Simulation summary

HSE06 ΔSCF on r2SCAN+rVV10 geometries gives a surface C atom (bonded to 3 H, and to C of the adsorbate; 1.0 Å below the adsorbate-free surface's top heavy atom) beside reacted CH2 (turned into C2H5 (with CH3 from the slab, on Si)) on α-cristobalite SiO2(101) with 2.4 OSiMe3 and 2.4 OH per nm² (coverage 0.61 per nm²) (remark: its lab check passed, but had no case like this; one of several forms of this termination; other products may be lower) a C 1s core ionization energy (relative to the vacuum level of the surface with no adsorbate, calibrated using one experimental peak) of 289.41 eV.
r2SCAN ΔSCF on r2SCAN+rVV10 geometries gives a C atom (in C4HF6; bonded to 2 C and F) of reacted hexafluorobutadiene (turned into C4HF6 (with H from the slab, on Hf and O)) on (001)-oriented monoclinic HfO2 after surface hydroxylation (7.6 × 10¹⁴ OH/cm² in bridging sites) (coverage 0.95 per nm²) (remark: its lab check passed, but had no case like this; other products may be lower) a C 1s core ionization energy (relative to the vacuum level of the surface with no adsorbate, calibrated using one experimental peak) of 293.18 eV.
r2SCAN ΔSCF on r2SCAN+rVV10 geometries gives a C atom (in C4H9O; bonded to 3 H and C; one of 3 alike) of reacted tBuOH (split into C4H9O (on Zr) and H (on O)) on bare, unpassivated (-111) surface of the monoclinic polymorph of ZrO2 (coverage 0.75 per nm²) (remark: its lab check passed, but had no case like this; other products may be lower) a C 1s core ionization energy (relative to the vacuum level of the surface with no adsorbate, calibrated using one experimental peak) of 289.64 eV.
r2SCAN ΔSCF on r2SCAN+rVV10 geometries gives a C atom (in a molecule with no bond to the surface; bonded to 2 H, N and C) of intact adsorbed (3-aminopropyl)triethoxysilane on (0001) surface of β-Si3N4 with NH2 and NH coverages of 6.0 and 6.0 nm⁻² (coverage 0.67 per nm²) (remark: its lab check passed, but had no case like this) a C 1s core ionization energy (relative to the vacuum level of the surface with no adsorbate, calibrated using one experimental peak) of 289.97 eV.
HSE06 ΔSCF on r2SCAN+rVV10 geometries predicts that a C atom (in a molecule with no bond to the surface; bonded to H, 2 C and Hf; one of 8 alike) of intact adsorbed Hf(MeCp)2Me(OMe) on α-Al2O3 (0001) (hydroxylated, bridging OH: 15.3 nm⁻²) (coverage 0.73 per nm²) (remark: its lab check passed, but had no case like this) has a C 1s core ionization energy (relative to the vacuum level of the surface with no adsorbate, calibrated using one experimental peak) of 289.11 eV.